fluorite-type gold dialuminide ((001) plane strained biaxially by +2.4%, remaining dimensions unchanged) was studied in EAM (force field), where its energy difference ΔE with respect to the unstrained lattice equals 8.107 meV per atom and its average of the two in-plane principal stresses (tension taken as positive) equals 2.623 GPa.
TiIrCdAl (F-43m) was studied in r2SCAN+D3(BJ)-ATM, where its theoretical min. direct gap equals 1.102 eV.
Within N12, Nb2V4N3 (C2) is found to have a near-Fermi-level density of states (DOS, window half-width ≈ 0.4 eV) of 0.621 states/eV per atom and an energy relative to the composition-weighted average of Nb2N and V2N in their P-31m forms of 56.61 meV per atom.
Within HSE, Fe9ZnCd2 (Cmmm) is found to have a theoretical band gap of 0.0 eV.
Within GGA-PBEsol, CaLaNiCu (Amm2) (-1.5% uniaxial strain along [001]) is found to have a lowest optical-branch frequency at the BZ center (negative for an imaginary mode) of 85.43 cm-1.
Within r²SCAN, LiZrRhSi (F-43m) is found to have an average lattice thermal conductivity at 300 K of 12.47 W m-1 K-1 and a mean phonon thermal conductivity κph at 300 K, excluding phonon-isotope scattering of 12.79 W m-1 K-1.
Within HSE, wolframite-type indium orthovanadate (biaxially strained by -1.5% in the (001) plane) is found to have a theoretical band gap of 3.0 eV.
Within AM05, La2Co4ZnGe3 (P-4m2) (remark: doubtful: it includes the strain energy of another functional's geometry) is found to have a heat of formation of -0.4 eV/atom.